[B2GP-PLYP-D3(BJ)//ωB97X-D3(BJ)] gas-phase dissociative electron attachment e⁻ + ReO2(NMe2) → ReO2⁻ + NMe2 (remark: not checked against measurements): 0 K thermochemical threshold energy = 2.29 eV
[CCSD(T)//ωB97X-D3(BJ)] formation of the VO⁺/OH⁻ ion pair in electron collisions with free VO(OH) molecules (remark: not checked against measurements; some of this molecule's thresholds have a large triples correction): 0 K thermochemical threshold energy = 10.05 eV
[r2SCAN-D4//ωB97X-D3(BJ)] gas-phase electron–RhF₅ collision process yielding the RhF₄⁺ fragment ion, a neutral F atom and 2 free electrons (remark: not checked against measurements; a ground state's spin is unsure): 0 K thermochemical threshold energy = 14.15 eV
[B2GP-PLYP-D3(BJ)//ωB97X-D3(BJ)] gas-phase dissociative ionization e⁻ + MoCl4(NMe2) → MoCl3(NMe2)⁺ + Cl + 2 e⁻ (remark: not checked against measurements; spin-contaminated): 0 K thermochemical threshold energy = 9.77 eV
[CCSD(T)//ωB97X-D3(BJ)] gas-phase electron–ZrF₂(OH) collision process yielding the ZrF(OH)⁺ fragment ion, a neutral F atom and 2 free electrons (remark: not checked against measurements): 0 K thermochemical threshold energy = 13.68 eV
[B2GP-PLYP-D3(BJ)//ωB97X-D3(BJ)] dissociative electron capture by gaseous CF₂ICF₂I to give CF₂ICFI + F⁻, parent molecule: tetrafluoro-1,2-diiodoethane (remark: not checked against measurements): 0 K thermochemical threshold energy = 1.34 eV
[ωB97M-V//ωB97X-D3(BJ)] gas-phase dissociative ionization e⁻ + TaCl4(NHMe) → TaCl3(NHMe)⁺ + Cl + 2 e⁻ (remark: not checked against measurements): 0 K thermochemical threshold energy = 10.40 eV
[r2SCAN-D4//ωB97X-D3(BJ)] dissociative attachment of a free electron to Si(O)HBr (gas phase, products Si(O)H⁻ and Br) (remark: not checked against measurements): 0 K thermochemical threshold energy = 1.92 eV
[r2SCAN-D4//ωB97X-D3(BJ)] gas-phase dissociative electron attachment e⁻ + Ga(allyl)Me2 → Ga(allyl)Me⁻ + CH3 (remark: not checked against measurements): 0 K thermochemical threshold energy = 1.67 eV
[CCSD(T)//ωB97X-D3(BJ)] reaction SiCl₃(SH)(g) + e⁻ → SiCl₃⁻(g) + SH(g) (remark: not checked against measurements): 0 K thermochemical threshold energy = 0.91 eV
[B2GP-PLYP-D3(BJ)//ωB97X-D3(BJ)] reaction HfCl₃(NH₂)(g) + e⁻ → HfCl₃⁻(g) + NH₂(g) (remark: not checked against measurements): 0 K thermochemical threshold energy = 3.33 eV
[PBE0-D3(BJ)//ωB97X-D3(BJ)] dissociative electron attachment to gas-phase LaO(OH) forming OH⁻ and LaO (remark: not checked against measurements): 0 K thermochemical threshold energy = 3.03 eV
[r2SCAN-D4//ωB97X-D3(BJ)] gas-phase ion-pair formation e⁻ + Ir(MeCp)(chd) → Ir(MeCp)⁻ + chd⁺ + e⁻, chd: 1,3-cyclohexadiene (remark: not checked against measurements): 0 K thermochemical threshold energy = 11.39 eV
[B2GP-PLYP-D3(BJ)//ωB97X-D3(BJ)] gas-phase dissociative electron attachment e⁻ + GeH2Ph → GeH2 + Ph⁻ (remark: not checked against measurements): 0 K thermochemical threshold energy = 1.69 eV
[CCSD(T)//ωB97X-D3(BJ)] gas-phase dissociative electron attachment e⁻ + Si(iPr)F2 → SiF2 + iPr⁻ (remark: not checked against measurements): 0 K thermochemical threshold energy = 1.70 eV
[ωB97M-V//ωB97X-D3(BJ)] the gas-phase dissociative ionization e⁻ + SnFBr3 → SnFBr2⁺ + Br + 2 e⁻ (remark: not checked against measurements): 0 K thermochemical threshold energy = 11.61 eV
[CCSD(T)//ωB97X-D3(BJ)] the gas-phase dissociative electron attachment e⁻ + BH(OH2) → B(OH2)⁻ (as loosely held pieces) + H (remark: not checked against measurements; a structure keeps a stray imaginary mode; the neutral has a lower form): 0 K thermochemical threshold energy = -2.12 eV
[CCSD(T)//ωB97X-D3(BJ)] gas-phase reaction e + CCl₂BrI → CCl₂Br + I⁺ + 2e: 0 K thermochemical threshold energy = 11.89 eV
[B2GP-PLYP-D3(BJ)//ωB97X-D3(BJ)] dissociative electron capture by gaseous InF₂Cl to give InFCl + F⁻ (remark: not checked against measurements): 0 K thermochemical threshold energy = 1.01 eV
[ωB97M-V//ωB97X-D3(BJ)] dissociative electron attachment to gas-phase TeO₂(OH)₂ forming OH⁻ and TeO₂(OH) (remark: not checked against measurements): 0 K thermochemical threshold energy = 0.96 eV
[B2GP-PLYP-D3(BJ)//ωB97X-D3(BJ)] the gas-phase dissociative electron attachment e⁻ + CCl → C⁻ + Cl (remark: not checked against measurements): 0 K thermochemical threshold energy = 2.85 eV
[B2GP-PLYP-D3(BJ)//ωB97X-D3(BJ)] ion-pair production in the gas phase (e + CF₃CH₂CH₃ → C₂H₅⁺ + CF₃⁻ + e), parent molecule: 1,1,1-trifluoropropane (remark: not checked against measurements): 0 K thermochemical threshold energy = 10.64 eV
[ωB97M-V//ωB97X-D3(BJ)] gas-phase dissociative electron attachment e⁻ + n-C4H10 → nPr⁻ + CH3, parent molecule: butane (remark: not checked against measurements): 0 K thermochemical threshold energy = 3.84 eV
[B2GP-PLYP-D3(BJ)//ωB97X-D3(BJ)] gas-phase dissociative ionization e⁻ + Mg(EtCp)2 → Mg(EtCp) + EtCp⁺ + 2 e⁻ (remark: not checked against measurements; a ground state's spin is unsure): 0 K thermochemical threshold energy = 11.26 eV